Relaxed structures from a DFT study of Al on Ga's site next to interstitial O in Ga2O3 (C2/m); at a 6-fold site of Ga and a 3-fold site of O

They can include metastable forms, forms that only their symmetry keeps from distorting, and reference structures, such as a clean host or a free molecule. Many lattices were held, and may come from another functional. Learned potentials proposed many of the starting structures, and made any amorphous part.

A supercell with the defect (1 Al, 31 Ga and 49 O atoms, charge +1, net moment 1 μB), relaxed in r2SCAN:
81
Lattice="-7.5171 -1.5199 5.6388 -6.1283 7.5996 -0.0022 -4.7395 -7.5996 -5.6432" pbc="T T T"
O -8.802 -3.041 -5.304
Ga -6.938 -6.114 -4.588
Ga -6.934 -3.097 -4.602
O -5.025 -6.1 -4.286
O -11.168 -1.554 -4.293
Ga -4.046 -4.568 -3.985
Ga -10.157 -3.069 -4.016
Ga -10.177 -0.036 -4.006
O -7.251 -1.562 -3.515
O -7.314 -7.62 -3.421
O -7.313 -4.593 -3.449
O -7.523 0.75 -3.218
O -9.631 -6.095 -2.155
O -9.691 -3.032 -2.233
O -3.557 -1.523 -2.223
O -9.774 0.004 -2.211
O -9.749 3.023 -2.203
Ga -6.814 -4.534 -1.693
Ga -12.934 -3.052 -1.695
Ga -6.856 -1.485 -1.72
Ga -12.996 -0.015 -1.639
O -11.94 -4.567 -1.395
O -5.846 -3.004 -1.4
O -11.978 -1.523 -1.366
O -5.797 -0.001 -1.358
O -12.022 1.517 -1.339
O -5.758 3.133 -1.313
Ga -6.65 1.578 -1.198
Ga -10.052 -4.534 -1.065
Ga -3.938 -3.037 -1.051
Ga -10.066 -1.517 -1.056
Ga -10.049 -7.621 -1.013
Ga -3.884 -0.016 -1.049
Ga -10.108 1.515 -1.039
O -8.162 -4.508 -0.39
O -14.272 -3.035 -0.396
O -8.171 -1.483 -0.377
O -8.171 4.535 -0.37
O -2.022 -0.006 -0.349
O -8.207 1.518 -0.282
O -14.285 -0.071 -0.222
O -10.232 -3.02 0.34
O -4.082 -1.525 0.349
O -10.246 3.037 0.345
O -10.191 -6.102 0.374
O -16.312 -1.571 0.351
O -10.256 0 0.358
O -4.093 1.51 0.356
Al -14.432 -1.703 0.874
Ga -14.419 1.657 0.922
Ga -8.332 -2.978 1.036
Ga -8.334 6.065 1.042
Ga -8.369 0.013 1.083
Ga -8.369 3.037 1.08
O -12.54 -4.572 1.335
O -6.424 -3.018 1.369
O -12.642 -1.529 1.374
O -6.425 0.026 1.373
O -12.578 1.525 1.404
O -6.42 2.996 1.37
Ga -11.576 -3.033 1.649
Ga -5.42 -1.501 1.657
Ga -11.598 -0.02 1.656
Ga -5.374 1.507 1.726
Ga -11.565 3.054 1.659
O -8.685 -4.501 2.175
O -8.712 -1.496 2.212
O -8.73 1.524 2.237
O -8.706 4.555 2.195
O -14.867 0.543 2.575
O -11.096 -0.007 3.425
O -11.041 3.05 3.414
O -11.061 6.092 3.434
Ga -8.208 -1.511 3.978
Ga -8.197 1.513 3.985
Ga -14.368 3.068 3.952
O -13.347 4.569 4.247
O -7.199 -0.002 4.268
Ga -11.372 1.534 4.577
Ga -11.448 4.545 4.559
O -9.53 1.502 5.287

A supercell with the defect (1 Al, 31 Ga and 49 O atoms, charge +1, net moment 1 μB), relaxed in HSE06:
81
Lattice="-7.5171 -1.5199 5.6388 -6.1283 7.5996 -0.0022 -4.7395 -7.5996 -5.6432" pbc="T T T"
O -8.8 -3.041 -5.295
Ga -6.936 -6.116 -4.585
Ga -6.932 -3.101 -4.596
O -5.019 -6.102 -4.29
O -11.163 -1.552 -4.301
Ga -4.049 -4.572 -3.983
Ga -10.164 -3.068 -4.022
Ga -10.181 -0.037 -4.003
O -7.227 -1.565 -3.516
O -7.291 -7.622 -3.419
O -7.289 -4.596 -3.446
O -7.512 0.762 -3.239
O -9.658 -6.094 -2.153
O -9.715 -3.033 -2.238
O -3.584 -1.521 -2.227
O -9.792 0.004 -2.209
O -9.768 3.022 -2.202
Ga -6.806 -4.533 -1.69
Ga -12.927 -3.051 -1.695
Ga -6.851 -1.483 -1.72
Ga -12.983 -0.015 -1.64
O -11.945 -4.566 -1.388
O -5.852 -3.002 -1.396
O -11.981 -1.525 -1.364
O -5.807 0.006 -1.353
O -12.027 1.518 -1.336
O -5.763 3.134 -1.304
Ga -6.638 1.583 -1.158
Ga -10.055 -4.529 -1.07
Ga -3.94 -3.038 -1.055
Ga -10.066 -1.515 -1.06
Ga -3.888 -0.016 -1.053
Ga -10.053 -7.622 -1.012
Ga -10.112 1.514 -1.042
O -8.165 -4.513 -0.401
O -14.274 -3.036 -0.412
O -8.173 -1.485 -0.386
O -2.027 -0.003 -0.36
O -8.175 4.537 -0.382
O -8.205 1.52 -0.279
O -14.284 -0.072 -0.239
O -10.228 -3.022 0.348
O -10.185 -6.108 0.39
O -16.314 -1.574 0.356
O -4.08 -1.524 0.357
O -10.253 0.002 0.369
O -4.093 1.508 0.368
O -10.244 3.036 0.355
Al -14.426 -1.71 0.858
Ga -14.415 1.665 0.914
Ga -8.331 -2.975 1.04
Ga -8.332 6.065 1.041
Ga -8.369 0.015 1.089
Ga -8.372 3.037 1.086
O -12.533 -4.576 1.331
O -6.42 -3.018 1.363
O -12.633 -1.53 1.366
O -6.419 0.028 1.368
O -12.576 1.524 1.396
O -6.415 2.994 1.366
Ga -11.582 -3.036 1.644
Ga -5.427 -1.501 1.651
Ga -11.603 -0.019 1.654
Ga -5.378 1.507 1.73
Ga -11.574 3.053 1.654
O -8.66 -4.503 2.176
O -8.688 -1.494 2.215
O -8.708 1.524 2.245
O -8.679 4.555 2.196
O -14.838 0.514 2.572
O -11.123 -0.005 3.424
O -11.069 3.052 3.411
O -11.089 6.093 3.429
Ga -8.203 -1.51 3.983
Ga -8.191 1.514 3.992
Ga -14.364 3.067 3.953
O -13.355 4.568 4.248
O -7.205 -0.001 4.276
Ga -11.374 1.538 4.575
Ga -11.456 4.547 4.556
O -9.535 1.504 5.279

A supercell with the defect (1 Al, 31 Ga and 49 O atoms, charge +1, net moment 1 μB), relaxed in PBEsol:
81
Lattice="-7.5171 -1.5199 5.6388 -6.1283 7.5996 -0.0022 -4.7395 -7.5996 -5.6432" pbc="T T T"
O -8.802 -3.04 -5.305
Ga -6.939 -6.113 -4.582
Ga -6.931 -3.097 -4.6
O -5.023 -6.098 -4.286
O -11.165 -1.553 -4.293
Ga -4.045 -4.569 -3.986
Ga -10.156 -3.068 -4.016
Ga -10.178 -0.034 -4.011
O -7.255 -1.565 -3.512
O -7.32 -7.621 -3.419
O -7.319 -4.592 -3.447
O -7.542 0.738 -3.213
O -9.627 -6.095 -2.158
O -9.686 -3.033 -2.233
O -3.551 -1.522 -2.222
O -9.773 0.004 -2.213
O -9.741 3.023 -2.204
Ga -6.813 -4.531 -1.693
Ga -12.933 -3.05 -1.696
Ga -6.853 -1.48 -1.72
Ga -12.993 -0.012 -1.64
O -11.942 -4.566 -1.396
O -5.847 -3.002 -1.4
O -11.979 -1.521 -1.366
O -5.797 0.005 -1.358
O -12.024 1.519 -1.339
O -5.757 3.136 -1.311
Ga -6.652 1.582 -1.2
Ga -10.053 -4.535 -1.07
Ga -3.938 -3.035 -1.053
Ga -10.065 -1.52 -1.057
Ga -3.884 -0.014 -1.052
Ga -10.051 -7.621 -1.02
Ga -10.109 1.516 -1.04
O -8.162 -4.51 -0.388
O -14.271 -3.039 -0.398
O -8.17 -1.482 -0.377
O -8.171 4.534 -0.37
O -2.021 -0.005 -0.347
O -8.206 1.518 -0.277
O -14.284 -0.07 -0.224
O -10.231 -3.022 0.34
O -16.319 -1.572 0.343
O -4.081 -1.525 0.348
O -10.246 3.036 0.344
O -10.193 -6.104 0.371
O -10.255 0 0.355
O -4.092 1.511 0.356
Al -14.434 -1.698 0.877
Ga -14.421 1.652 0.928
Ga -8.331 -2.98 1.039
Ga -8.332 6.065 1.044
Ga -8.366 0.013 1.086
Ga -8.368 3.037 1.084
O -12.536 -4.572 1.336
O -6.422 -3.019 1.369
O -12.635 -1.529 1.375
O -6.422 0.024 1.373
O -12.576 1.522 1.405
O -6.418 2.997 1.371
Ga -11.575 -3.034 1.652
Ga -5.42 -1.502 1.657
Ga -11.595 -0.02 1.657
Ga -5.376 1.507 1.724
Ga -11.568 3.052 1.659
O -8.691 -4.503 2.176
O -8.719 -1.497 2.212
O -8.737 1.523 2.239
O -8.711 4.555 2.196
O -14.875 0.54 2.583
O -11.088 -0.006 3.425
O -11.036 3.049 3.412
O -11.054 6.092 3.431
Ga -8.208 -1.511 3.976
Ga -8.196 1.514 3.984
Ga -14.368 3.067 3.95
O -13.35 4.568 4.243
O -7.202 -0.002 4.265
Ga -11.37 1.534 4.574
Ga -11.451 4.545 4.553
O -9.529 1.502 5.289

A supercell with the defect (1 Al, 31 Ga and 49 O atoms, charge +1, net moment 1 μB), relaxed in RPBE:
81
Lattice="-7.5171 -1.5199 5.6388 -6.1283 7.5996 -0.0022 -4.7395 -7.5996 -5.6432" pbc="T T T"
O -8.809 -3.039 -5.319
Ga -6.948 -6.112 -4.577
Ga -6.941 -3.093 -4.595
O -5.032 -6.099 -4.278
O -11.173 -1.56 -4.284
Ga -4.045 -4.567 -3.988
Ga -10.149 -3.074 -4.016
Ga -10.178 -0.039 -4.012
O -7.303 -1.561 -3.509
O -7.368 -7.62 -3.416
O -7.37 -4.59 -3.444
O -7.544 0.745 -3.187
O -9.57 -6.098 -2.156
O -9.638 -3.032 -2.241
O -3.498 -1.527 -2.23
O -9.746 0.002 -2.22
O -9.714 3.023 -2.212
Ga -6.819 -4.528 -1.699
Ga -12.942 -3.052 -1.697
Ga -6.864 -1.477 -1.723
Ga -13.011 -0.013 -1.64
O -11.932 -4.568 -1.416
O -5.842 -2.998 -1.414
O -11.979 -1.52 -1.379
O -5.78 -0.003 -1.369
O -12.026 1.518 -1.348
O -5.743 3.138 -1.334
Ga -6.63 1.579 -1.175
Ga -10.042 -4.534 -1.073
Ga -3.932 -3.036 -1.059
Ga -10.064 -1.521 -1.064
Ga -3.868 -0.018 -1.061
Ga -10.107 1.514 -1.05
Ga -10.042 -7.622 -1.019
O -8.15 -4.502 -0.376
O -14.261 -3.034 -0.379
O -8.163 -1.477 -0.366
O -8.161 4.528 -0.359
O -2.008 -0.008 -0.336
O -8.202 1.515 -0.278
O -14.276 -0.075 -0.199
O -10.243 -3.021 0.327
O -16.318 -1.568 0.344
O -4.089 -1.527 0.338
O -10.27 -0.001 0.345
O -4.103 1.511 0.34
O -10.257 3.035 0.33
O -10.203 -6.1 0.359
Al -14.443 -1.695 0.893
Ga -14.425 1.651 0.935
Ga -8.339 -2.978 1.044
Ga -8.378 0.012 1.091
Ga -8.376 3.035 1.088
Ga -8.341 6.062 1.052
O -12.545 -4.569 1.34
O -6.428 -3.016 1.384
O -12.651 -1.533 1.392
O -6.428 0.027 1.384
O -12.582 1.525 1.425
O -6.422 2.99 1.375
Ga -11.57 -3.033 1.655
Ga -5.413 -1.5 1.661
Ga -11.598 -0.024 1.659
Ga -5.361 1.505 1.735
Ga -11.56 3.053 1.662
O -8.741 -4.499 2.179
O -8.767 -1.497 2.217
O -8.784 1.522 2.242
O -8.758 4.553 2.202
O -14.908 0.559 2.598
O -11.039 -0.01 3.415
O -10.981 3.053 3.405
O -11.005 6.093 3.429
Ga -14.376 3.067 3.945
Ga -8.212 -1.513 3.971
Ga -8.198 1.512 3.977
O -7.191 -0.004 4.248
O -13.341 4.567 4.233
Ga -11.439 4.545 4.548
Ga -11.354 1.533 4.561
O -9.515 1.499 5.298
